Computed values

## L21 NbCo2Al, neutral missing Nb atom (V_Nb), 32-atom cell, from the pure elements
r²SCAN results
defect formation enthalpy ΔHf: 4.4 eV

## tetragonal MoCoGa (I4mm)
HSE06 results
net magnetic moment μ: 0.5 μB/atom

## orthorhombic Ti2CoIrGe2 (Pmc21)
r²SCAN results
mean atomic volume: 14 Å³/atom

## orthorhombic CsH2AsO4 (Fdd2)
M06-SX results
computed widest gap in the density of states around EF: 6.402 eV
computed energy of the lowest unoccupied state relative to the highest occupied state: 6.402 eV